When an O atom (neighbours Ga at 1.85 Å (which has 5 O), Ga at 1.87 Å (4 O), In at 2.19 Å (5 O)) in amorphous InGaZnO4 of low density (5.53 g/cm³) (defect-free, quenched sample 5) is calculated with r2SCAN ΔSCF (remark: not checked against measurements; a learned potential made the glass), the core-level O 1s binding-energy shift (relative to its element's mean in the defect-free film) is -0.19 eV.